DFT results

With r2SCAN+rVV10, we obtain for a free-standing (111) film of 5 cation layers cut from polar orthorhombic (Pca21) HfO2 (polar axis c, with 5 H2O taken up on each face per 45 Å² cell) (remark: this method missed its lab check; includes the effect of the field from its faces' net charge) a [E(slab + n H2O) − E(bare slab) − n E(H2O)]/n of -1.213 eV.
Calculations on the gas-phase ion-pair formation e⁻ + CF3COOH → CF3CO2⁺ (as loosely held pieces) + H⁻ + e⁻ (parent molecule: trifluoroacetic acid) with PBE0-D3(BJ)//ωB97X-D3(BJ) (remark: not checked against measurements) yield a thermochemical threshold E_th(0 K) of 11.69 eV.
Calculations on YCuSi (space group P6_3/mmc) (at the r2SCAN equilibrium geometry) with LAK + Boltzmann transport with a constant mean free path (remark: the same calculation in r2SCAN missed its lab check; the mean Hall coefficient's sign depends on the scattering that is assumed) yield an ordinary R_H at 295 K (H ∥ a, low-field limit, negative if electron-like) of -5.92 ×10⁻¹⁰ m³/C, an ordinary weak-field Hall coefficient at 295 K with the field along the c axis (negative for electron-like carriers) of -7.30 ×10⁻¹⁰ m³/C and a directional mean of the ordinary Hall coefficient for ω_cτ ≪ 1 at 295 K (R_H < 0 for electrons) of -6.38 ×10⁻¹⁰ m³/C.
With LAK on r2SCAN geometries, we obtain for an In atom (neighbours O at 2.04, 2.12, 2.17, 2.21 and 2.25 Å; nearest metal In at 3.13 Å; 3.01 Å from the defect) at an O vacancy holding one H (charge 0; as H on metal; the missing O was bonded to 3 In and 1 Ga; nearest metals In at 2.2 Å, Ga at 2.5 Å, In at 2.7 Å, In at 2.9 Å and Zn at 3.4 Å) in non-crystalline In–Ga–Zn oxide with [In]:[Ga]:[Zn] = 5:1:6 (remark: not checked against measurements; a learned potential made the glass; it may ionize in a larger cell; the isotropic part lacks core polarization; this form is never the stable one in HSE06) a ¹¹⁵In Fermi contact hyperfine coupling of 81.0 MHz, a principal hyperfine parameter A_ii of ¹¹⁵In (smallest in magnitude) of 78.0 MHz, an intermediate-magnitude principal value of the ¹¹⁵In hyperfine tensor of 78.0 MHz and a ¹¹⁵In hyperfine interaction along the principal axis of strongest coupling of 88.0 MHz.
Calculations on Mo(CO)6 adsorbed on a full inhibitor layer of 1,2,4-triazole (bound by triazole + OH* → C2H2N3* + H2O; 3.4 per nm²), less one molecule per cell, on a-SiO2 (4.1 OH/nm²) (1.45 nm² of surface per supercell) with ωB97M-V//r2SCAN+rVV10 (remark: not checked against measurements; one patch of a glass that a learned potential made; the slab has a lower form) yield an energy change on adsorption of the intact molecule (negative if bound) of -0.75 eV.
With collision-limit rate theory on r2SCAN-D4//ωB97X-D3(BJ), we obtain for the bimolecular gas-phase insertion step SiCl2 + HfCl4 → Hf(SiCl3)Cl3 (remark: the same calculation in ωB97M-V missed its lab check on rates; no saddle was found, and the real rate may be far lower; may be far slower at low pressure; the bond is only partly broken in the product) a log10 k_∞ at 100 °C (upper limit, k_∞ in cm³ molecule⁻¹ s⁻¹) of -9.6, a log10 k_∞ at 200 °C (upper limit, k_∞ in cm³ molecule⁻¹ s⁻¹) of -9.7, a log10 k_∞ at 300 °C (upper limit, k_∞ in cm³ molecule⁻¹ s⁻¹) of -10.1 and a log10 k_∞ at 400 °C (upper limit, k_∞ in cm³ molecule⁻¹ s⁻¹) of -10.6.
Calculations on MeOH adsorbed on bare amorphous InGaZnO4 (adsorbed as the whole molecule, 0.86 per square nanometre) with ωB97M-V//r2SCAN+rVV10 (remark: not checked against measurements; one small patch, and a learned potential made the glass) yield a binding energy to the surface (negative if bound) of -1.53 eV.
With scalar-relativistic MP2, we obtain for an isolated neutral N–Hg atom pair (lowest-energy electronic solution found, vs. two non-interacting atoms) (remark: not checked against measurements) an interaction energy at a separation of 0.2 Å of 8790.2 eV, an interaction energy at a separation of 0.25 Å of 5452.4 eV, an interaction energy at a separation of 0.3 Å of 3555.2 eV, an interaction energy at a separation of 0.35 Å of 2391.0 eV, an interaction energy at a separation of 0.4 Å of 1668.6 eV and an interaction energy at a separation of 0.45 Å of 1202.1 eV.
With rev-vdW-DF2, we obtain for Mo/N-terminated β-Mo2N(001) with an adsorbed layer of CN (slab area 1.08 × 10⁻¹⁴ cm² per cell) a work function Φ at 5.6 nm⁻² of 5.71 eV, an average Bader charge per adsorbate at a coverage of 5.6 nm⁻² of -0.96 e, a work function Φ at 7.4 nm⁻² of 6.51 eV, an average Bader charge per adsorbate at a coverage of 7.4 nm⁻² of -0.80 e, a work function Φ at 8.3 nm⁻² of 7.73 eV and an average Bader charge per adsorbate at a coverage of 8.3 nm⁻² of -0.85 e.
Calculations on oxygen interstitial (O_i) in amorphous Ga-Zn oxide with Ga:Zn = 1:5 (mean value over the sites) with DD-PBE0 (remark: a learned potential made the glass; not checked against measurements, and a related check on crystals missed) yield a transition level ε(0/2-) measured down from the CBM of 1.59 eV and a transition level ε(0/2-) measured from the VBM of 2.01 eV.
Calculations on Ti(0001) with one Ti atom 4.5 Å below the surface replaced by I with rev-vdW-DF2 (remark: this method missed its lab check on pure metals; magnetic, but relaxed without spin) yield an energy to replace one titanium atom with iodine, referred to gaseous HI less half a molecule of H2 and to solid titanium of 0.20 eV.
With PBEsol, we obtain for wurtzite AlN with Zn on 12.5% of the cation sites and Si on 12.5% of the cation sites (stress-free, one quasi-random Al36Zn6Si6N48 cell, uniform polarization reversal through the layered hexagonal structure) (remark: the same calculation in r2SCAN+rVV10 missed its lab check; real films switch at far lower fields) a forward intrinsic coercive field (maximum-slope estimate from the switching path) of 32.5 MV/cm and an intrinsic coercive field from max. dE/dP along the path, backward switching of 32.3 MV/cm.
Calculations on CH3CHCHC* → CH2CHCHC* + H* on Al/Ir-terminated IrAl(110) with RPBE//rev-vdW-DF2 yield a reaction barrier measured from the adsorbed reactant of 0.51 eV.
With rev-vdW-DF2, we obtain for cyclic CH2CH2CHCHCH adsorbed on Si-terminated Mo3Si(110) a sum of net atomic Bader charges over the adsorbate of -0.60 e, a ΔWF on adsorption, 1.35 nm² per adsorbate of -0.44 eV and a harmonic ν_max of the adsorbate of 3120 cm-1.
With r2SCAN on r2SCAN+rVV10 geometries, we obtain for a C atom (in CH3Al; bonded to 3 H and Al) of the adsorbed product of the step N-H* + N-AlMe2* → (N)2AlMe* + CH4 (earlier: AlMe3 monomer binds at N-H and loses Me as CH4) on (10-10) surface of AlN with one NH2 group bound to each outermost aluminum atom and one hydrogen atom to each outermost nitrogen atom (surface coverage 1.08 nm⁻²) (remark: the product may have lower forms) an initial-state Bader charge of C (no core hole) of -0.68 e, a QTAIM charge of C in the presence of the core hole, including the hole's charge of -1.35 e and a core-hole-induced increase in the adsorbate's Bader electron count (overestimates CT) of 0.15.
Calculations on a C atom (in C10H28N5Ta; bonded to N, and to 3 Ir of the surface) of reacted Ta(NMe2)5 (split into C10H28N5Ta (on Ir and O) and 2 × H (on Ir)) on Ir(111), with a quarter layer of O in fcc hollows (2×2) (coverage 0.98 per nm²) with r2SCAN on r2SCAN+rVV10 geometries (remark: other products may be lower) yield an initial-state Bader charge of C (no core hole) of 0.33 e, a QTAIM charge of C in the presence of the core hole, including the hole's charge of -0.51 e and a core-hole-induced increase in the adsorbate's Bader electron count (overestimates CT) of 1.23.